Simulation summary

Within DFT-PBEsol, Th at the coincidence interface of Ir(111) with bcc Ta(110) (one solute per 0.77 nm² of interface, lattice-matched at 6:5 surface cells with a 19.5° twist, mismatch strain of 0.8% and -1.3% taken up by Ta) (remark: the same calculation in r2SCAN missed its lab check; an idealized interface, with no sites tried inside the Ta; the conductor would break within itself first) is found to have a Rice-Wang change in the work of separation per solute atom (negative if embrittling) (solute on the Ir fracture surface) of -3.55 eV.

Mo(CO)6 adsorbed on a full inhibitor layer of aniline (bound by aniline → C6H6N* + ½ H2; 2.6 per nm²), less one molecule per cell, on bare Mo(110) slab (1.54 nm² surface unit cell) was studied in r2SCAN+rVV10 (remark: not checked against measurements), where its molecular adsorption energy (negative if bound) equals -0.65 eV.

Hf on Al's site next to interstitial H in α-Al2O3 (R-3c) (charge -1, C1 but nearly C3 symmetry, local vibrational mode: the 2nd highest of 3) was studied in DFT (r2SCAN), where its harmonic wavenumber equals 1213 cm-1, its harmonic wavenumber (D in place of the defect's H) equals 899 cm-1 and its harmonic wavenumber (¹⁸O in place of ¹⁶O at an O 2.11 Å from the defect's H) equals 1211 cm-1.

Within transition-state theory on rev-vdW-DF2//r2SCAN+rVV10 (no better than guessing on published processes), the initial uptake of pentakis(dimethylamido)tantalum after the inhibitor acetic acid (100 Pa; a full layer wherever it stays) on bare Ru(0001) versus amorphous SiO2 with 4.1 OH per nm² (precursor at 10 Pa) (remark: this method missed its lab check on sticking probabilities; first steps on ideal surfaces, not a film's selectivity; one patch of a glass that a learned potential made; the slab has a lower form; this approach missed its lab check on selectivity; uptake on Ru(0001) is rough) is found to have a log10 of the uptake rate on Ru(0001) over that on SiO2 (150 °C) of -40.7.

substitutional B on the Al site at the 180° domain wall lying in the (10-10) plane of wurtzite AlN (inversion domain boundary of zigzag IDB* type, charge state 0, wall area per defect 185 Å², wall advancing as a flat plane) was studied in r2SCAN+rVV10 (remark: not checked against measurements), where its barrier for the wall to step through the defect (easier direction) equals 5.684 eV, its barrier for the wall to step through the defect (harder direction) equals 5.759 eV, its highest overall climb for the wall to pass the defect (easier direction) equals 6.200 eV, its highest overall climb for the wall to pass the defect (harder direction) equals 6.200 eV and its barrier for the same area of wall without the defect equals 6.034 eV.

the gas-phase ion-pair formation e⁻ + Mg(thd)2 → Mg(thd)⁺ + thd⁻ + e⁻ (thd: 2,2,6,6-tetramethyl-3,5-heptanedionato) was studied in B2GP-PLYP-D3(BJ)//ωB97X-D3(BJ) (remark: not checked against measurements), where its thermochemical threshold energy at 0 K equals 8.63 eV.

N2O adsorbed on hydroxylated hexagonal La2O3(0001), with 10.0 OH per nm² (coverage 0.83 per nm², intact) was studied in rev-vdW-DF2//r2SCAN+rVV10 (remark: not checked against measurements; one of several forms of this termination; the surface is metastable, as it has a lower form), where its adsorption energy (negative if bound) equals -0.24 eV.

Within RPBE on r2SCAN geometries, a Ni_{N} center in NTa2 (P-31m) (most stable of the symmetry-inequivalent sites) (remark: not checked against measurements) is found to have a solution energy (against bulk Ni and N2) of 4.75 eV.

Pd randomly substituted for Si in Pd2Si (P-62m) (17% of Si sites, equivalent to 5.8 per 100 total lattice sites) was studied in r2SCAN on PBEsol geometries (remark: many defects may have changed form on relaxing), where its rough share of the projected density of states at the Fermi level (on Si) equals 9 % and its rough share of the projected density of states at the Fermi level (on Pd) equals 91 %.

Within r2SCAN with half a core hole, an O atom (neighbours Ga at 1.85 Å (which has 5 O), Ga at 1.94 Å (5 O), Ga at 2.00 Å (5 O)) in amorphous Ga2O3 (undefected host, quenched structure no. 3, broadening width 1 eV, energies corrected to reproduce the experimental peak in ZnO) (remark: not checked against measurements; a learned potential made the glass) is found to have a peak cross-section of the O K-edge absorption (1st of 2 peaks) of 1.25 Mb and a peak cross-section of the O K-edge absorption (2nd of 2 peaks) of 1.16 Mb.

H2O adsorbed on Si-terminated tetragonal MoSi2(112) was studied in optB88-vdW//rev-vdW-DF2 (remark: the same calculation in rev-vdW-DF2 missed its lab check on binding energies), where its harmonic free energy of adsorption at 10 Pa (200 °C) equals 0.66 eV, its harmonic free energy of adsorption at 10 Pa (300 °C) equals 0.87 eV and its harmonic free energy of adsorption at 10 Pa (400 °C) equals 1.08 eV.

An In atom (bonded to 5 O; 3.88 Å from the defect) at an O vacancy (charge 0; the missing O was bonded to 1 Ga and 3 Zn; nearest metals Zn at 1.7 Å, Zn at 1.8 Å, Ga at 1.8 Å, Zn at 2.6 Å and In at 3.4 Å) in amorphous InGaZnO4 was studied in DFT (r2SCAN) (remark: not checked against measurements; a learned potential made the glass; with the core hole its sign may differ), where its initial-state In 1s binding-energy shift (relative to its element's mean in the defect-free film) equals 0.35 eV and its initial-state In 1s binding-energy shift (relative to the same atom without the defect) equals 0.04 eV.